DFT results

monoclinic zirconium(IV) oxide, pair made of a substitutional strontium impurity at the zirconium site and a substitutional chlorine impurity at the oxygen site, charge -2, spin 1/2, on the O site with 3 Zr at a mean 2.09 Å, about C1 symmetry, nucleus: Cl with 2 Zr at 2.45 to 2.49 Å, 2 O at 2.60 to 2.68 Å and 1 Sr at 2.74 Å, part of the defect, 2.49 Å from the atom with the most spin; PBEsol on HSE06 geometries (remark: the sign means little, as η is near 1); quadrupole coupling eQVzz/h of ³⁵Cl: -13.6 MHz
amorphous In-Ga-Zn-O (In:Ga:Zn = 10:1:1), In atom (bonded to 5 O at 2.07 to 2.18 Å), melt-quench model no. 6, without defects; HSE06 on r²SCAN geometries (remark: such values missed their lab check, which had only other elements; a learned potential made the glass); quadrupole coupling C_Q of ¹¹⁵In: -135 MHz
initially clean rutile GeO2(110) with 3.7 adsorbed HBr molecules per nm², reaction HBr(g) → HBr(surface, split or whole), periodic surface cell, 1.07 nm² in area; rev-vdW-DF2//r²SCAN+rVV10 (remark: not checked against measurements; sensitive to the slab's thickness); mean reaction energy (from zero up to this coverage): -1.42 eV; mean reaction energy (from 2.8 per nm² up to this coverage): -0.82 eV
the reaction CH2CHCH2* → CH2CHCH* + H* on Co/Si-terminated CoSi2(110); optB88-vdW//rev-vdW-DF2 (remark: the same calculation in rev-vdW-DF2 missed its lab check); activation barrier from the adsorbed reactant: 0.70 eV
near-interface Si dangling bond with two O and one Si back-bonds at SiO2 on Si(110), 1.4 Å into the amorphous SiO2 from interface 1, total charge 0, reaction: Si• + H2 → Si-H + H; HISS (remark: one path at one site in one model; the same calculation in HSE06 missed its lab check); reaction energy from separated reactants to separated products: 0.63 eV
Al7BN8 (Cm, monoclinic), substitutional sodium impurity at the aluminum site, ordered compound, not a random alloy, Wyckoff site 4b, 4 × N at d_avg = 1.90 Å; DD-RSH-CAM (remark: a charge may not be stable); transition level above valence band (+2/+1): 1.65 eV; transition level below conduction band (+2/+1): 4.24 eV
otherwise clean Ge(001)-2×1, strained by +1.5% in its plane, reaction PH2* → PH* + H* (decomposition of an adsorbed fragment; the group's H moves to a surface Ge atom that is two bonds from its site, and its P atom bonds to a surface Ge atom that is two bonds from its site) at the two atoms of one dimer (Ge-PH2 and Ge-H), 2.64 nm² cell; RPBE//r²SCAN+rVV10 (remark: not checked against measurements); reaction energy (to the product, at the best site found): 0.18 eV
Ru(dmpd)2 adsorbed on Ru(0001) precovered with 5.0 O per nm², 1.59 nm² cell, dmpd: 2,4-dimethylpentadienyl; rev-vdW-DF2; shortest bond from adsorbate C to surface Ru: 2.19 Å; longest Ru-C bond length within the adsorbate: 2.53 Å; longest C-C bond length within the adsorbate: 1.52 Å; C-H bond length within the adsorbate: 1.15 Å
cassiterite (tin(IV) oxide), substitutional iron impurity at the tin site, most stable geometry for each charge state; DD-r²SCAN (remark: not checked against measurements); relaxation volume (charge -1, Fermi level at the valence band top): -1.9 Å³; relaxation volume (charge -1, Fermi level at the conduction band bottom): -10.5 Å³
B1 lead monosulfide, substitutional chromium impurity at the lead site, each chemical potential set to the energy per atom of the pure element; HSE06 (remark: a hybrid suits this metal reservoir poorly; not checked against measurements); formation energy with Fermi level in mid gap: -0.33 eV; most stable charge with Fermi level in mid gap: 0.00 e; formation energy with Fermi level at valence band top (charge +1): -0.61 eV; formation energy with Fermi level at valence band top (charge 0): -0.33 eV
the reaction Ti(CH3)Cl2* → Ti(CH3)Cl* + Cl* on Si/Ti-terminated C54-TiSi2(131) (axes a < b < c); harmonic transition-state theory on optB88-vdW//rev-vdW-DF2 (remark: the same calculation in rev-vdW-DF2 missed its lab check on barriers); log10 of the forward rate constant in s⁻¹ (200 °C): 3.5; log10 of the forward rate constant in s⁻¹ (300 °C): 5.0; log10 of the forward rate constant in s⁻¹ (400 °C): 6.1; log10 of the backward rate constant in s⁻¹ (300 °C, per site at unit coverages): 4.0
amorphous In-Ga-Zn-O (In:Ga:Zn = 1:4:1), O atom (bonded to 1 In and 3 Ga; 2.87 Å from the defect) at an O vacancy holding one H (charge -1; as H on metal; the missing O was bonded to 3 Ga and 1 Zn; nearest metals Ga at 1.5 Å, Ga at 1.8 Å, Zn at 2.2 Å, Ga at 2.4 Å and Zn at 3.4 Å); r2SCAN (remark: not checked against measurements; a learned potential made the glass; it may ionize in a larger cell; metals trap two of the electrons, and in HSE06 such forms are almost never as stable as charge +1; without the cell's charged background, about 0.2 eV higher per unit of positive charge; with the core hole its sign may differ); initial-state O 1s binding-energy shift (relative to its element's mean in the defect-free film): -0.31 eV; initial-state O 1s binding-energy shift (relative to the same atom without the defect): -0.20 eV
the reaction SiH2Cl2* → SiH2Cl* + Cl* on Si-terminated TaSi2(10-12) precovered with 15.7 F per nm², 1.53 nm² cell; rev-vdW-DF2 (remark: this method missed its lab check on clean surfaces' barriers; the layer has a lower arrangement that the search missed; the surface itself rearranges; counts from the reactant's rearranged layer; the top may be too high, as its layer is in a higher form than the reactant's; the search may have missed a lower arrangement of the layer; may include a further rebuilding of the surface); energy of the transition state relative to the gas-phase reactant: 2.65 eV
HfZrO4 (hafnium zirconate) (Pc, monoclinic), substitutional silicon impurity at the hafnium site, net magnetization 1 μB (q = +1), 0 μB (q = 0); HISS (remark: it has rearranged away from the named sites; such values missed their lab check); relaxation energy (charge +1, from the geometry of charge 0): 1.58 eV; Huang Rhys factor (charge +1, from the geometry of charge 0): 46; effective phonon energy (charge +1, along the +1/0 configuration coordinate): 30 meV; relaxation energy (charge 0, from the geometry of charge +1): 1.67 eV; Huang Rhys factor (charge 0, from the geometry of charge +1): 50; effective phonon energy (charge 0, along the +1/0 configuration coordinate): 30 meV
hydroxylated m-HfO2(-111) with terminal and bridging OH coverages of 2.3 and 2.3 nm⁻², Cl atom (in Cl2OV; bonded to V, and to Hf of the surface) of the adsorbed product of the step O-H* + VOCl3 → O-VOCl2* + HCl, adsorption density 0.76 nm⁻²; HSE06 ΔSCF on r²SCAN+rVV10 geometries (remark: not checked against measurements; the product may have lower forms); core-level Cl 2p3/2 binding-energy shift (relative to Cl bonded to V in gaseous VOCl3): -2.38 eV
BPSG oxide with atomic ratios B/Si = 3/14 and P/Si = 2/14 (simulation cell Si28B6P4O75), reaction P=O + HCl → P(Cl)-OH of one molecule with one P=O bond, at one representative 1.45 Å bond, attacked P with P–O bond lengths of 1.45, 1.56, 1.56 and 1.58 Å, double-bonded O bound to 1 P; r²SCAN+rVV10 (remark: barely checked against measurements; the glass is a bond-switching model; probably about 0.2 eV too low, to judge by coupled cluster on molecules; includes a lasting rearrangement of the glass); transition-state energy (relative to the free gas and the empty glass): 0.79 eV